First-principles data

In experiments on MgS (cubic, Fm-3m), the density is 2.68 g/cm³ (298 K).
Task: estimate the DFT (r2SCAN) result for wurtzite MgS [P63mc].
Answer: calculated density 2.073 g/cm³, mean NN distance 2.446 Å, a 4.022 Å, lattice parameter c 6.447 Å and ⟨d_NN⟩ (Mg site, 4-fold coordination) 2.448 Å

In the lab, unstrained CaO (cubic, Fm-3m) shows a density of 3.34 g/cm³ (298 K).
Q: What does DFT (PBE) give for rock-salt CaO [Fm-3m] (+1% biaxial strain in the (001) plane)?
A: The calculated density is 3.240 g/cm³, the mean NN distance is 2.406 Å, the minimum first-shell distance around Ca is 2.406 Å, the d_max from Ca to its first coordination shell is 2.444 Å and the out-of-plane strain ε_⊥ for the (001) orientation is -0.548 %.

In experiments on NiSi2 (Fm-3m), the density is 4.83 g/cm³ and a = 5.406 Å (cubic).
Task: estimate the DFT (PBEsol) result for NiSi2 [Fm-3m, #225].
Answer: calculated density 4.870 g/cm³, mean NN distance 2.334 Å, a 5.391 Å and ⟨d_NN⟩ (Si site, 4-fold coordination) 2.334 Å

Q: What does DFT (PBEsol) give for CoIrNi6Si8 [Pm, #6]?
A: The calculated density is 7.098 g/cm³, the mean NN distance is 2.278 Å, the a is 5.151 Å, the lattice parameter b is 3.315 Å, the lattice parameter c is 11.34 Å and the ∠(a, c) of the conventional cell is 90.11 °.